Relaxed structures from a DFT study of these cases:
- a 2-atom Re cluster on bare AlN(10-10)
- a single Re adatom on bare AlN(10-10)
- a 3-atom Re cluster on bare AlN(10-10)
- a 4-atom Re cluster on bare AlN(10-10)
- a 5-atom Re cluster on bare AlN(10-10)
- a 6-atom Re cluster on bare AlN(10-10)

They can include metastable forms and reference structures, such as a clean host or a free molecule. Learned potentials proposed many of the starting structures, and made any amorphous part.

A slab (Al48N48Re6, net moment 2 μB), relaxed in r2SCAN+rVV10 with the first 48 atoms held:
102
Lattice="10.556 0 0 -4.6852 8.7729 0 0 0 27.4" pbc="T T F"
N 8.3 0.931 2
N 0.482 2.393 2
N 3.22 3.856 2
N 5.958 5.318 2
N -1.861 6.78 2
N 0.877 8.242 2
Al 1.306 0.851 2.201
Al 4.044 2.313 2.201
Al 6.782 3.775 2.201
Al -1.037 5.237 2.201
Al 1.701 6.699 2.201
Al 4.439 8.161 2.201
Al 6.656 0.716 2.763
N 3.024 0.928 2.84
Al -1.162 2.178 2.763
N 5.762 2.39 2.84
Al 1.576 3.64 2.763
N -2.057 3.853 2.84
Al 4.313 5.102 2.763
N 0.681 5.315 2.84
Al -3.505 6.564 2.763
N 3.419 6.777 2.84
Al -0.767 8.026 2.763
N -4.399 8.239 2.84
N 6.92 0.221 4.64
N -0.898 1.683 4.64
N 1.84 3.146 4.64
N 4.577 4.608 4.64
N -3.241 6.07 4.64
N -0.503 7.532 4.64
Al -0.01 0.019 4.68
Al 2.728 1.482 4.68
Al 5.466 2.944 4.68
Al -2.352 4.406 4.68
Al 0.386 5.868 4.68
Al 3.124 7.33 4.68
Al 5.277 0.003 5.512
N 1.644 0.218 5.535
Al 8.015 1.465 5.512
N 4.381 1.681 5.535
Al 0.197 2.927 5.512
N 7.119 3.143 5.535
Al 2.935 4.389 5.512
N -0.699 4.605 5.535
Al 5.672 5.852 5.512
N 2.039 6.067 5.535
Al -2.146 7.314 5.512
N 4.776 7.529 5.535
Al 1.379 0.743 7.349
N 8.286 0.95 7.32
Al 4.109 2.199 7.35
N 0.464 2.413 7.333
Al 6.839 3.663 7.343
N 3.204 3.868 7.301
N 5.961 5.341 7.288
Al 1.74 6.592 7.326
N -1.863 6.801 7.332
Al 4.501 8.06 7.327
N 0.858 8.269 7.335
Al -0.98 5.117 7.354
Al 4.301 5.153 8.125
Al 6.653 0.745 8.213
Al 9.358 2.191 8.221
N 5.758 2.402 8.248
Al 1.564 3.672 8.19
N 8.474 3.861 8.238
N 0.669 5.349 8.239
Al 7.032 6.585 8.196
N 3.388 6.812 8.175
Al -0.78 8.047 8.225
N -4.409 8.263 8.202
N 3.033 0.953 8.263
N 4.621 4.605 9.841
Al 0.043 0.019 10.024
N 6.911 0.217 10.028
N 9.644 1.651 10.039
N 1.859 3.102 10.001
N -3.219 6.026 9.981
Al 3.084 7.296 9.974
Al 2.724 1.429 10.118
Al 5.49 2.943 10.054
Al -2.299 4.365 10.083
Al 0.393 5.822 10.104
N -0.491 7.525 10.104
Al 0.15 3.005 10.675
Al 3.007 4.397 10.727
N 4.782 7.487 10.715
Al 5.249 0.105 10.789
Al -2.232 7.353 10.789
N 1.647 0.171 10.877
N -0.669 4.561 10.872
Al 5.679 5.8 10.871
N 2.076 6.002 10.861
N 7.177 3.079 11.012
Al 8.081 1.31 11.123
N 4.38 1.703 11.06
Re 6.289 3.999 12.56
Re 4.149 3.233 12.714
Re 4.466 7.519 12.669
Re 2.861 5.959 12.884
Re 6.291 6.163 13.596
Re 4.332 4.967 14.412

A slab (Al48N48Re6), relaxed in r2SCAN+rVV10 with the first 48 atoms held:
102
Lattice="10.556 0 0 -4.6852 8.7729 0 0 0 27.4" pbc="T T F"
N 8.3 0.931 2
N 0.482 2.393 2
N 3.22 3.856 2
N 5.958 5.318 2
N -1.861 6.78 2
N 0.877 8.242 2
Al 1.306 0.851 2.201
Al 4.044 2.313 2.201
Al 6.782 3.775 2.201
Al -1.037 5.237 2.201
Al 1.701 6.699 2.201
Al 4.439 8.161 2.201
Al 6.656 0.716 2.763
N 3.024 0.928 2.84
Al -1.162 2.178 2.763
N 5.762 2.39 2.84
Al 1.576 3.64 2.763
N -2.057 3.853 2.84
Al 4.313 5.102 2.763
N 0.681 5.315 2.84
Al -3.505 6.564 2.763
N 3.419 6.777 2.84
Al -0.767 8.026 2.763
N -4.399 8.239 2.84
N 6.92 0.221 4.64
N -0.898 1.683 4.64
N 1.84 3.146 4.64
N 4.577 4.608 4.64
N -3.241 6.07 4.64
N -0.503 7.532 4.64
Al -0.01 0.019 4.68
Al 2.728 1.482 4.68
Al 5.466 2.944 4.68
Al -2.352 4.406 4.68
Al 0.386 5.868 4.68
Al 3.124 7.33 4.68
Al 5.277 0.003 5.512
N 1.644 0.218 5.535
Al 8.015 1.465 5.512
N 4.381 1.681 5.535
Al 0.197 2.927 5.512
N 7.119 3.143 5.535
Al 2.935 4.389 5.512
N -0.699 4.605 5.535
Al 5.672 5.852 5.512
N 2.039 6.067 5.535
Al -2.146 7.314 5.512
N 4.776 7.529 5.535
N 8.291 0.957 7.294
Al 4.08 2.203 7.332
N 0.485 2.409 7.316
Al 6.842 3.67 7.32
N 3.194 3.878 7.344
Al -0.969 5.137 7.339
N 5.946 5.334 7.318
Al 1.763 6.578 7.345
N -1.874 6.813 7.345
Al 4.502 8.063 7.334
N 0.862 8.252 7.31
Al 1.37 0.731 7.357
Al 6.641 0.742 8.156
Al -1.174 2.214 8.175
N 5.735 2.412 8.183
Al 1.537 3.654 8.244
N 8.479 3.884 8.188
Al 4.308 5.137 8.195
N 0.672 5.338 8.232
Al 7.018 6.583 8.213
N 3.43 6.801 8.213
Al -0.76 8.059 8.228
N 6.137 8.249 8.24
N 3.019 0.962 8.268
N 6.943 0.202 9.904
N -0.878 1.659 9.921
Al 5.46 2.923 9.954
Al -2.274 4.422 10.001
N 4.582 4.595 10.023
N 7.288 6.047 10.036
Al 3.124 7.298 10.016
Al 0.033 0.013 10.07
Al 2.706 1.435 10.116
N 1.83 3.112 10.116
Al 0.388 5.811 10.104
N -0.471 7.516 10.06
N 7.161 3.099 10.734
Al 2.865 4.514 10.698
Al -2.187 7.379 10.7
Al 8.047 1.44 10.804
N 1.662 0.164 10.907
N 4.437 1.629 10.918
N -0.703 4.58 10.857
N 2.05 6.086 10.864
Al 0.728 8.676 10.923
Al 0.062 2.932 10.964
N 4.778 7.49 11.015
Al 5.687 5.789 11.059
Re 4.162 8.613 12.55
Re 6.643 3.502 12.591
Re 5.077 1.863 12.746
Re -0.468 1.572 13.329
Re 6.538 0.053 13.405
Re 7.861 2.023 13.961

A slab (Al48N48Re6, net moment 2 μB), relaxed in PBEsol with the first 48 atoms held:
102
Lattice="10.556 0 0 -4.6852 8.7729 0 0 0 27.4" pbc="T T F"
N 8.3 0.931 2
N 0.482 2.393 2
N 3.22 3.856 2
N 5.958 5.318 2
N -1.861 6.78 2
N 0.877 8.242 2
Al 1.306 0.851 2.201
Al 4.044 2.313 2.201
Al 6.782 3.775 2.201
Al -1.037 5.237 2.201
Al 1.701 6.699 2.201
Al 4.439 8.161 2.201
Al 6.656 0.716 2.763
N 3.024 0.928 2.84
Al -1.162 2.178 2.763
N 5.762 2.39 2.84
Al 1.576 3.64 2.763
N -2.057 3.853 2.84
Al 4.313 5.102 2.763
N 0.681 5.315 2.84
Al -3.505 6.564 2.763
N 3.419 6.777 2.84
Al -0.767 8.026 2.763
N -4.399 8.239 2.84
N 6.92 0.221 4.64
N -0.898 1.683 4.64
N 1.84 3.146 4.64
N 4.577 4.608 4.64
N -3.241 6.07 4.64
N -0.503 7.532 4.64
Al -0.01 0.019 4.68
Al 2.728 1.482 4.68
Al 5.466 2.944 4.68
Al -2.352 4.406 4.68
Al 0.386 5.868 4.68
Al 3.124 7.33 4.68
Al 5.277 0.003 5.512
N 1.644 0.218 5.535
Al 8.015 1.465 5.512
N 4.381 1.681 5.535
Al 0.197 2.927 5.512
N 7.119 3.143 5.535
Al 2.935 4.389 5.512
N -0.699 4.605 5.535
Al 5.672 5.852 5.512
N 2.039 6.067 5.535
Al -2.146 7.314 5.512
N 4.776 7.529 5.535
N 8.286 0.959 7.348
N 0.471 2.41 7.318
N 3.213 3.875 7.313
Al -0.997 5.126 7.317
N 5.947 5.342 7.342
Al 1.767 6.602 7.318
N -1.874 6.809 7.328
Al 4.508 8.054 7.349
N 0.86 8.268 7.328
Al 1.368 0.742 7.351
Al 4.1 2.204 7.35
Al 6.831 3.654 7.355
N 0.667 5.333 8.134
Al 6.622 0.739 8.23
Al -1.154 2.208 8.229
Al 1.567 3.661 8.198
N -2.069 3.876 8.225
Al 4.289 5.113 8.219
Al -3.507 6.602 8.23
N 3.407 6.8 8.22
Al -0.791 8.07 8.225
N 3.012 0.96 8.254
N 5.729 2.409 8.268
N -4.402 8.274 8.256
Al 0.355 5.897 9.872
N 1.88 3.11 9.965
Al 8.166 4.369 10.044
N 4.575 4.554 10.043
Al 3.172 7.347 10.034
N -0.523 7.553 10.014
N 6.914 0.217 10.054
Al 2.763 1.43 10.083
N -0.844 1.665 10.07
Al 5.514 2.902 10.127
N -3.232 6.063 10.055
Al 5.861 8.729 10.104
Al 7.986 1.565 10.701
N -0.649 4.573 10.714
Al 5.605 5.924 10.711
N 2.011 6.032 10.696
Al 0.281 2.932 10.948
N 7.153 3.124 10.915
Al 2.908 4.358 10.937
N 4.771 7.489 10.904
N 1.657 0.142 10.994
N 4.443 1.609 11.073
Al -2.069 7.2 11.08
Al 0.648 8.62 11.096
Re 1.428 6.316 12.543
Re -0.508 5.201 12.568
Re 3.544 2.217 12.74
Re 1.618 1.082 12.76
Re 0.921 3.335 13.481
Re 2.908 4.447 13.499

A slab (Al48N48Re6, net moment 2 μB), relaxed in rev-vdW-DF2 with the first 48 atoms held:
102
Lattice="10.556 0 0 -4.6852 8.7729 0 0 0 27.4" pbc="T T F"
N 8.3 0.931 2
N 0.482 2.393 2
N 3.22 3.856 2
N 5.958 5.318 2
N -1.861 6.78 2
N 0.877 8.242 2
Al 1.306 0.851 2.201
Al 4.044 2.313 2.201
Al 6.782 3.775 2.201
Al -1.037 5.237 2.201
Al 1.701 6.699 2.201
Al 4.439 8.161 2.201
Al 6.656 0.716 2.763
N 3.024 0.928 2.84
Al -1.162 2.178 2.763
N 5.762 2.39 2.84
Al 1.576 3.64 2.763
N -2.057 3.853 2.84
Al 4.313 5.102 2.763
N 0.681 5.315 2.84
Al -3.505 6.564 2.763
N 3.419 6.777 2.84
Al -0.767 8.026 2.763
N -4.399 8.239 2.84
N 6.92 0.221 4.64
N -0.898 1.683 4.64
N 1.84 3.146 4.64
N 4.577 4.608 4.64
N -3.241 6.07 4.64
N -0.503 7.532 4.64
Al -0.01 0.019 4.68
Al 2.728 1.482 4.68
Al 5.466 2.944 4.68
Al -2.352 4.406 4.68
Al 0.386 5.868 4.68
Al 3.124 7.33 4.68
Al 5.277 0.003 5.512
N 1.644 0.218 5.535
Al 8.015 1.465 5.512
N 4.381 1.681 5.535
Al 0.197 2.927 5.512
N 7.119 3.143 5.535
Al 2.935 4.389 5.512
N -0.699 4.605 5.535
Al 5.672 5.852 5.512
N 2.039 6.067 5.535
Al -2.146 7.314 5.512
N 4.776 7.529 5.535
N 0.472 2.41 7.324
N 3.213 3.875 7.32
Al -0.995 5.125 7.324
N 5.947 5.343 7.346
Al 1.768 6.6 7.325
N -1.875 6.809 7.333
N 0.86 8.268 7.333
Al 1.368 0.741 7.357
N 8.287 0.958 7.352
Al 4.102 2.203 7.356
Al 6.832 3.654 7.361
Al 4.508 8.053 7.356
Al 6.624 0.739 8.241
Al -1.154 2.206 8.241
Al 1.569 3.659 8.213
N -2.069 3.875 8.237
Al 4.29 5.112 8.232
N 0.669 5.332 8.151
Al -3.507 6.601 8.241
N 3.406 6.799 8.232
Al -0.79 8.068 8.237
N 3.012 0.96 8.264
N 5.73 2.411 8.28
N -4.403 8.275 8.268
Al 0.359 5.895 9.893
N 1.877 3.11 9.988
N -0.521 7.551 10.031
N 6.919 0.215 10.067
Al 2.761 1.429 10.095
N -0.844 1.669 10.09
Al 5.511 2.903 10.143
Al 8.17 4.37 10.061
N 4.573 4.556 10.062
N -3.234 6.063 10.07
Al 3.17 7.341 10.054
Al 5.861 8.732 10.124
Al 7.987 1.56 10.739
N -0.651 4.583 10.747
Al 5.609 5.921 10.744
N 2.01 6.033 10.731
N 7.154 3.124 10.929
N 4.773 7.488 10.923
N 1.659 0.147 11.015
Al 0.275 2.941 10.975
Al 2.908 4.359 10.967
N 4.436 1.613 11.082
Al -2.073 7.201 11.097
Al 0.649 8.629 11.113
Re -0.525 5.217 12.622
Re 1.418 6.338 12.597
Re 1.621 1.057 12.816
Re 3.552 2.206 12.783
Re 0.914 3.324 13.527
Re 2.907 4.452 13.545

A slab (Al48N48Re6, net moment 2 μB), relaxed in PBEsol with the first 48 atoms held:
102
Lattice="10.556 0 0 -4.6852 8.7729 0 0 0 27.4" pbc="T T F"
N 8.3 0.931 2
N 0.482 2.393 2
N 3.22 3.856 2
N 5.958 5.318 2
N -1.861 6.78 2
N 0.877 8.242 2
Al 1.306 0.851 2.201
Al 4.044 2.313 2.201
Al 6.782 3.775 2.201
Al -1.037 5.237 2.201
Al 1.701 6.699 2.201
Al 4.439 8.161 2.201
Al 6.656 0.716 2.763
N 3.024 0.928 2.84
Al -1.162 2.178 2.763
N 5.762 2.39 2.84
Al 1.576 3.64 2.763
N -2.057 3.853 2.84
Al 4.313 5.102 2.763
N 0.681 5.315 2.84
Al -3.505 6.564 2.763
N 3.419 6.777 2.84
Al -0.767 8.026 2.763
N -4.399 8.239 2.84
N 6.92 0.221 4.64
N -0.898 1.683 4.64
N 1.84 3.146 4.64
N 4.577 4.608 4.64
N -3.241 6.07 4.64
N -0.503 7.532 4.64
Al -0.01 0.019 4.68
Al 2.728 1.482 4.68
Al 5.466 2.944 4.68
Al -2.352 4.406 4.68
Al 0.386 5.868 4.68
Al 3.124 7.33 4.68
Al 5.277 0.003 5.512
N 1.644 0.218 5.535
Al 8.015 1.465 5.512
N 4.381 1.681 5.535
Al 0.197 2.927 5.512
N 7.119 3.143 5.535
Al 2.935 4.389 5.512
N -0.699 4.605 5.535
Al 5.672 5.852 5.512
N 2.039 6.067 5.535
Al -2.146 7.314 5.512
N 4.776 7.529 5.535
N 8.289 0.958 7.299
Al 4.077 2.202 7.337
N 0.487 2.41 7.32
Al 6.841 3.668 7.326
N 3.19 3.879 7.348
Al -0.966 5.14 7.342
N 5.945 5.335 7.322
N -1.874 6.818 7.35
Al 4.503 8.063 7.34
N 0.86 8.252 7.315
Al 1.371 0.729 7.366
Al 1.764 6.577 7.352
Al 6.639 0.739 8.169
Al -1.173 2.215 8.181
N 5.733 2.411 8.193
N -2.075 3.888 8.191
Al 4.307 5.134 8.206
N 0.672 5.339 8.247
Al 7.019 6.583 8.224
N 3.43 6.802 8.227
Al -0.758 8.059 8.246
N 3.018 0.964 8.288
Al 1.537 3.651 8.261
N 6.136 8.251 8.257
N 6.941 0.199 9.923
N -0.877 1.66 9.929
Al 5.456 2.922 9.97
Al -2.263 4.431 10.004
N 4.577 4.595 10.034
N 7.287 6.049 10.047
Al 3.13 7.293 10.034
Al 0.034 0.012 10.093
Al 2.706 1.434 10.14
N 1.825 3.111 10.136
Al 0.387 5.807 10.119
N -0.47 7.517 10.08
N 7.167 3.11 10.723
Al 2.862 4.516 10.722
Al -2.189 7.379 10.722
Al 8.043 1.45 10.812
N -0.705 4.583 10.894
N 2.043 6.097 10.9
N 1.658 0.17 10.953
N 4.441 1.626 10.96
Al 0.056 2.923 10.997
Al 0.745 8.645 10.975
Al 5.702 5.756 11.095
N 4.787 7.471 11.053
Re 4.18 8.625 12.533
Re 6.693 3.512 12.581
Re 5.136 1.864 12.744
Re -0.389 1.535 13.32
Re 6.575 0.072 13.44
Re 7.938 2.027 13.925

A slab (Al48N48Re6, net moment 2 μB), relaxed in rev-vdW-DF2 with the first 48 atoms held:
102
Lattice="10.556 0 0 -4.6852 8.7729 0 0 0 27.4" pbc="T T F"
N 8.3 0.931 2
N 0.482 2.393 2
N 3.22 3.856 2
N 5.958 5.318 2
N -1.861 6.78 2
N 0.877 8.242 2
Al 1.306 0.851 2.201
Al 4.044 2.313 2.201
Al 6.782 3.775 2.201
Al -1.037 5.237 2.201
Al 1.701 6.699 2.201
Al 4.439 8.161 2.201
Al 6.656 0.716 2.763
N 3.024 0.928 2.84
Al -1.162 2.178 2.763
N 5.762 2.39 2.84
Al 1.576 3.64 2.763
N -2.057 3.853 2.84
Al 4.313 5.102 2.763
N 0.681 5.315 2.84
Al -3.505 6.564 2.763
N 3.419 6.777 2.84
Al -0.767 8.026 2.763
N -4.399 8.239 2.84
N 6.92 0.221 4.64
N -0.898 1.683 4.64
N 1.84 3.146 4.64
N 4.577 4.608 4.64
N -3.241 6.07 4.64
N -0.503 7.532 4.64
Al -0.01 0.019 4.68
Al 2.728 1.482 4.68
Al 5.466 2.944 4.68
Al -2.352 4.406 4.68
Al 0.386 5.868 4.68
Al 3.124 7.33 4.68
Al 5.277 0.003 5.512
N 1.644 0.218 5.535
Al 8.015 1.465 5.512
N 4.381 1.681 5.535
Al 0.197 2.927 5.512
N 7.119 3.143 5.535
Al 2.935 4.389 5.512
N -0.699 4.605 5.535
Al 5.672 5.852 5.512
N 2.039 6.067 5.535
Al -2.146 7.314 5.512
N 4.776 7.529 5.535
N 8.29 0.958 7.306
Al 4.08 2.202 7.344
N 0.486 2.411 7.326
Al 6.842 3.668 7.332
N 5.945 5.335 7.328
Al 4.504 8.062 7.346
N 0.86 8.252 7.32
Al 1.372 0.729 7.371
N 3.192 3.879 7.354
Al -0.967 5.137 7.351
Al 1.763 6.576 7.358
N -1.874 6.816 7.355
Al 6.64 0.737 8.181
Al -1.171 2.214 8.196
N 5.736 2.412 8.207
N 8.479 3.886 8.21
Al 4.308 5.134 8.22
Al 7.02 6.581 8.237
N 3.429 6.803 8.239
N 3.019 0.964 8.297
Al 1.539 3.652 8.272
N 0.671 5.339 8.259
Al -0.76 8.057 8.256
N 6.136 8.251 8.266
N 6.937 0.198 9.941
N -0.874 1.662 9.951
Al 5.461 2.924 9.986
Al -2.272 4.426 10.03
Al 0.035 0.01 10.105
N 4.58 4.598 10.054
Al 0.387 5.808 10.139
N 7.285 6.049 10.067
Al 3.129 7.292 10.051
N -0.47 7.517 10.094
Al 2.707 1.434 10.155
N 1.826 3.111 10.152
Al 8.044 1.445 10.825
N 7.162 3.105 10.771
Al 2.867 4.509 10.757
Al -2.185 7.373 10.757
N -0.707 4.585 10.914
N 2.046 6.091 10.916
N 1.66 0.166 10.964
N 4.443 1.631 10.973
Al 0.061 2.928 11.027
Al 0.734 8.657 10.993
Al 5.696 5.77 11.123
N 4.779 7.488 11.073
Re 6.669 3.523 12.642
Re 4.169 8.643 12.582
Re 5.095 1.872 12.79
Re -0.398 1.562 13.384
Re 6.547 0.071 13.486
Re 7.916 2.041 14.007
